Simulation summary

ZnKAs in P-6m2 was studied in DFT-HSE06, where its theoretical direct gap E<sub>g</sub>^dir equals 1.08 eV, its crystal density equals 3.68 g/cc and its signed distance to the hull of all other phases (positive above) equals 10 meV/atom.

CdSb<sub>2</sub>O<sub>6</sub> in P-31m was studied in DFT-r2SCAN, where its theoretical direct gap E<sub>g</sub>^dir equals 2.76 eV.

Tc<sub>2</sub>LaNaO<sub>6</sub> in R32 was studied in DFT-HSE06, where its theoretical direct gap E<sub>g</sub>^dir equals 2.70 eV.

TaZnO<sub>3</sub>F in Pc was studied in DFT-HSE06, where its theoretical direct gap E<sub>g</sub>^dir equals 5.92 eV.

Within HSE06+D3, HgAgI in F-43m is found to have a theoretical direct gap E<sub>g</sub>^dir of 0.41 eV, a crystal density of 8.27 g/cc and a signed distance to the hull of all other phases (positive above) of 235 meV/atom.

CeAgNSe in P4/nmm was studied in DFT-HSE06, where its theoretical direct gap E<sub>g</sub>^dir equals 1.62 eV.

Li<sub>2</sub>Rb<sub>3</sub>Cs<sub>2</sub>F<sub>7</sub> in I4/mmm was studied in DFT-HSE06, where its theoretical direct gap E<sub>g</sub>^dir equals 7.81 eV.

Within DFT-HSE06, WLi<sub>2</sub>O<sub>4</sub>-IV in C2/c is found to have a theoretical direct gap E<sub>g</sub>^dir of 5.65 eV, a bandgap calculated with spin–orbit coupling (SOC) of 5.36 eV, a crystal density of 6.14 g/cc and a signed distance to the hull of all other phases (positive above) of 57 meV/atom. In experiments on WLi2O4 (R-3), the optical gap is 3.5 eV (indirect allowed Tauc fit, UV-Vis Kubelka-Munk Tauc plot).

CuSiB6 in R-3m was studied in r2SCAN+rVV10, where its theoretical direct gap E<sub>g</sub>^dir equals 1.27 eV.

CuLi<sub>2</sub>O<sub>2</sub> in C2/m was studied in DFT-r2SCAN, where its theoretical direct gap E<sub>g</sub>^dir equals 1.65 eV.

Within DFT-HSE06, SeOBr<sub>2</sub> in Cm is found to have a theoretical direct gap E<sub>g</sub>^dir of 3.17 eV.

Ca<sub>2</sub>SrH<sub>4</sub>Te in P3m1 was studied in DFT-HSE06, where its theoretical direct gap E<sub>g</sub>^dir equals 2.09 eV.